DFT results

PBE run on triclinic Ca2Hf5O12 (P1, triclinic) finished: density = 7.98 g/cc, E_compound − E_competing phases = 47 meV atom⁻¹, cohesive energy = 7.21 eV per atom